DFT results

1. methylated a-SiO2 slab modeling SiOCH, bearing 2.8 Si-CH3 groups and 1.4 OH groups per nm², reaction O-H* + Ru(tmm)(CO)3 → O-Ru(CO)3(tmm·H)* (Ru(tmm)(CO)3 = tricarbonyl(trimethylenemethane)ruthenium) at a full inhibitor layer of butyltrihydroxysilane (bound by Si(nBu)(OH)3 → SiC4H11O3* + H*; 2.8 per nm²), less one molecule per cell,, 1.45 nm² cell: HSE06-D3(BJ)//r²SCAN+rVV10 (remark: not checked against measurements; a higher saddle may lie on the way; a surface atom is drawn up, over an unknown barrier; an unconfirmed saddle; one patch of a glass that a learned potential made; the slab may have a lower form) ΔE‡ relative to the separated reactants 1.11 eV, E_TS − E_IS, with the adsorbed state as initial state (IS) 1.92 eV, ΔE_TS = E_TS(with inhibitor) − E_TS(without inhibitor), best site on each surface 0.67 eV
2. a-Si3N4 with an areal density of 4.3 per nm² for NH2 and 4.3 per nm² for NH, reaction N-H* + Ru(EtCp)(NC4H4) → N-Ru(EtCp)* + pyrrole (Ru(EtCp)(NC4H4) = (ethylcyclopentadienyl)(pyrrolyl)ruthenium) at a full inhibitor layer of acetic acid (bound by AcOH + NH2* → C2H3O2* + NH3; 4.3 per nm²), 1.16 nm² cell: HSE06-D3(BJ)//r²SCAN+rVV10 (remark: not checked against measurements; its edge-sharing tetrahedra may be unusually reactive; one patch of a glass that a learned potential made; the slab has a lower form) ΔE‡ relative to the separated reactants 1.47 eV, E_TS − E_IS, with the adsorbed state as initial state (IS) 2.38 eV, ΔE_TS = E_TS(with inhibitor) − E_TS(without inhibitor), best site on each surface 1.21 eV, ΔE_rxn (separated reactants → adsorbed products) 0.86 eV, E(separated products) − E(separated reactants) 1.98 eV
3. clean ruthenium (0001) surface, reaction SiH3(NiPr2) → SiH2(NiPr2)* + H* (SiH3(NiPr2) = (diisopropylamino)silane) at a full inhibitor layer of butanethiol (bound by BuSH → C4H9S* + ½ H2; 5.7 per nm²), less one molecule per cell,, 1.57 nm² cell: optB88-vdW//r²SCAN+rVV10 (remark: not checked against measurements; the top may be a constrained point on the way into the layer) ΔE‡ relative to the separated reactants 0.08 eV
4. bare Cu(111), reaction AlMe2(OiPr) → C5H12AlO* + H* (by C-H scission; AlMe2(OiPr) = isopropoxodimethylaluminium) at a full inhibitor layer of acetylacetone (enol) (bound by Hacac → C5H7O2* + ½ H2; 2.7 per nm²), 1.48 nm² cell: rev-vdW-DF2//r²SCAN+rVV10 (remark: not checked against measurements; the inhibitors move aside, over an unknown barrier) ΔE‡ relative to the separated reactants 1.01 eV, E_TS − E_IS, with the adsorbed state as initial state (IS) 2.13 eV, ΔE_TS = E_TS(with inhibitor) − E_TS(without inhibitor), best site on each surface 1.36 eV, ΔE_rxn (separated reactants → adsorbed products) -0.84 eV
5. amorphous HfO2 with 6.7 OH per nm², reaction Ru(tmm)(CO)3 → Ru(tmm)(CO)2* + CO (Ru(tmm)(CO)3 = tricarbonyl(trimethylenemethane)ruthenium) at a full inhibitor layer of acetic acid (bound by AcOH + OH* → C2H3O2* + H2O; 6.7 per nm²), less one molecule per cell,, 1.19 nm² cell: ωB97M-V//r²SCAN+rVV10 (remark: not checked against measurements; a surface atom is drawn up, over an unknown barrier; from a constrained structure, not a true saddle; one patch of a glass that a learned potential made) ΔE‡ relative to the separated reactants 4.45 eV, E_TS − E_IS, with the adsorbed state as initial state (IS) 5.01 eV, ΔE_TS = E_TS(with inhibitor) − E_TS(without inhibitor), best site on each surface 3.74 eV
6. amorphous Al2O3 with 7.2 OH/nm², reaction O-H* + MoO2Cl2 → O-MoO2Cl* + HCl at a full inhibitor layer of (dimethylamino)trimethylsilane (bound by SiMe3(NMe2) + H* → SiC3H9* + C2H7N; 2.7 per nm²), less one molecule per cell,, 1.11 nm² cell: r²SCAN+rVV10 (remark: not checked against measurements; one patch of a glass that a learned potential made; the slab has a lower form) ΔE‡ relative to the separated reactants -0.73 eV, E_TS − E_IS, with the adsorbed state as initial state (IS) 0.72 eV, ΔE_rxn (separated reactants → adsorbed products) -1.03 eV, E(separated products) − E(separated reactants) -0.76 eV
7. clean tungsten (110) surface, reaction HfCp(NMe2)3 → Hf(C5H5)(NMe2)2* + NMe2* (HfCp(NMe2)3 = (cyclopentadienyl)tris(dimethylamido)hafnium) at a full inhibitor layer of ethanol (bound by EtOH → C2H5O* + ½ H2; 6.7 per nm²), 1.48 nm² cell: rev-vdW-DF2//r²SCAN+rVV10 (remark: not checked against measurements; from a constrained structure, not a true saddle; the inhibitors move aside, over an unknown barrier) ΔE‡ relative to the separated reactants 4.76 eV, E_TS − E_IS, with the adsorbed state as initial state (IS) 5.42 eV, ΔE_TS = E_TS(with inhibitor) − E_TS(without inhibitor), best site on each surface 7.14 eV
8. clean TiN(100), reaction [C5H4N]* + Ru(EtCp)2 → EtCp* + [C5H4N]Ru(EtCp)* (Ru(EtCp)2 = bis(ethylcyclopentadienyl)ruthenium) at a full inhibitor layer of pyridine (bound by pyridine → C5H4N* + ½ H2; 4.5 per nm²), less one molecule per cell,, 1.78 nm² cell: optB88-vdW//r²SCAN+rVV10 (remark: not checked against measurements; a structure isn't fully relaxed; from a constrained structure, not a true saddle) ΔE‡ relative to the separated reactants 5.14 eV
9. phosphosilicate glass (PSG) with P:Si = 1:8 (Si32P4O74 model), reaction P=O + H2O → P(OH)-OH of one molecule with one P=O bond, at one 1.45 Å bond picked for a low transition state, with the attacked P bonded to 4 O, and the double bond's O to 1 P: PBE0-D3(BJ) on r²SCAN+rVV10 geometries (remark: barely checked against measurements; the glass is a bond-switching model; probably about 0.2 eV too low, to judge by coupled cluster on molecules) TS energy (relative to the isolated molecule and bare glass) 0.84 eV, ΔE‡ relative to the molecule's lowest minimum beside the bond 1.32 eV